{"compound": "orthorhombic Ni2SrSi2", "space_group": "Cmcm, orthorhombic", "method": "r2SCAN meta-GGA", "volume [Å³/atom]": 18.0}
{"compound": "Sr3Zn2Sb4", "space_group": "C2/m", "method": "r2SCAN+rVV10", "field gradient Vzz (Zn) [×10²¹ V/m²]": 1.53, "field gradient's asymmetry (Zn)": 0.31, "quadrupole coupling size (Zn) [MHz]": 4.51, "highest NQR line (Zn) [MHz]": 1.33}